DFT results

According to r2SCAN, Y2RhPd in P4/mmm has a mean atoms-in-molecules (AIM) charge on Y of 1.63 e, a mean atoms-in-molecules (AIM) charge on Rh of -1.72 e and a mean atoms-in-molecules (AIM) charge on Pd of -1.54 e. According to r2SCAN, HfZrSi2 in Amm2 has a mean atoms-in-molecules (AIM) charge on Hf of 1.34 e, a mean atoms-in-molecules (AIM) charge on Zr of 1.33 e and a mean atoms-in-molecules (AIM) charge on Si of -1.33 e. According to r2SCAN, La2Ni2Cu in P4/mbm has a mean atoms-in-molecules (AIM) charge on La of 1.24 e, a mean atoms-in-molecules (AIM) charge on Ni of -0.89 e and a mean atoms-in-molecules (AIM) charge on Cu of -0.69 e. At the r2SCAN+rVV10 level, Ba2VSe5 in Cm shows a mean atoms-in-molecules (AIM) charge on Ba of 1.47 e, a mean atoms-in-molecules (AIM) charge on V of 1.42 e and a mean atoms-in-molecules (AIM) charge on Se of -0.87 e.